With PET-OMat-S (machine-learned potential), we obtain for TiPdSi4 (R-3m) a C44 of 67.37 GPa.
With DFT (PBE), we obtain for Na2H4NiSe2O10 (No. 2) (-2% biaxial strain in the (100) plane) a maximum first-shell bond length around selenium of 1.700 angstrom and a strain perpendicular to the (100) plane of 1.731 %.
Calculations on an isolated sheet of FeCa2O3Cl with PW91 yield a magnetization M of 0.61 Bohr magnetons per atom.
With r2SCAN+D3(BJ), we obtain for SnMgO2 (P4mm) a heat of formation of -1.96 eV per atom.
With DFT (r2SCAN), we obtain for Sn2ZnMgO6 (No. 146) an electron effective mass m* of 0.27 m_e.
With DFT (r2SCAN), we obtain for Cs2Zn3ZrF12 (R-3m) (+3.6% biaxial strain in the (0001) plane) (remark: doubtful) a unit-cell parameter c of 18.80 angstrom, a maximum first-shell bond length around zinc of 2.113 angstrom and a strain perpendicular to the (0001) plane of -2.796 %.
Calculations on Cu2LiNaSe2 (No. 71) (-1% biaxial strain in the (001) plane) with DFT (PBEsol) yield a maximum first-shell bond length around copper of 2.258 angstrom and a strain perpendicular to the (001) plane of 0.975 %.
With rSCAN, we obtain for LiC6 (No. 191) an average volume per atom of 8.3 Å³ per atom.
Calculations on Sn2Cu3Ni3 (No. 6) with DFT (PBE) yield an average volume per atom of 13.7 Å³ per atom.
With B3LYP, we obtain for K2SrNiN6O12 (Fm-3) a highest spin magnetic moment among all atomic sites of 1.525 μB.
With DFT (PBE), we obtain for ordered Ga0.75Al0.25As (No. 156) (at 1 GPa) an electron effective mass m* of 0.04 m_e.
With DFT (PBE), we obtain for cubic BAs (No. 216) a Poisson's ratio (Voigt–Reuss–Hill average) of 0.140, a Vickers hardness predicted by an empirical model of 18.95 GPa, an aggregate compressional wave velocity V_P of 7.667 km/s, a transverse sound velocity v_t of the polycrystalline aggregate of 4.960 km/s and a θ_D^el of 673.0 K. In the lab, it shows a Poisson's ratio of 0.22 (cubic), a microindentation hardness of 19 GPa and a Debye temperature of 800 K (zincblende).
With DFT (PBE), we obtain for VHfO4 (No. 115) (at 20 GPa) a unit-cell edge length a of 3.402 angstrom, a unit-cell parameter c of 4.908 angstrom, a mass density of 8.576 g cm⁻³ and a mean bond length between the V site and its 4 nearest neighbours of 1.942 angstrom.
Calculations on AuCs2PCl6 (No. 123) with DFT (PBEsol) yield a mass density of 4.424 g cm⁻³, an average nearest-neighbor distance ⟨d_NN⟩ of 2.654 angstrom, a unit-cell edge length a of 4.955 angstrom, a unit-cell parameter c of 10.80 angstrom and a mean bond length between the P site and its 6 nearest neighbours of 2.441 angstrom.
With revPBE+D3(BJ), we obtain for zinc blende ZnTe (-1.2% biaxial strain in the (001) plane) a computed minimum direct band gap of 1.518 eV. When unstrained ZnTe (F-43m) is measured, the band gap is 2.3 eV (300 K).
With DFT (PBE), we obtain for Ta3SbO10 (Pmm2) an average volume per atom of 12.8 Å³ per atom.